First-principles data

compound & system & functional & remark & vertical level above valence band of amorphous InGa3Zn2O8 (charge +1 to +2) [eV] & relaxation energy after the vertical transition (charge +1 to +2) [eV] & mass-weighted displacement ΔQ between the charge states (+2/+1) [amu^½ Å] \\
\hline
interstitial In near the interface of amorphous Al2O3 on amorphous InGa3Zn2O8 & 5.7 Å into the amorphous InGa3Zn2O8 from interface 2, bonded to 6 O at charge +3, bonded to 1 In + 3 O at charge +1 & HSE06 hybrid DFT & one site in one model; a metastable level; the glass itself may hold the carrier; this method missed its lab check; includes rebonding & 1.35 & 1.11 & 8.8 \\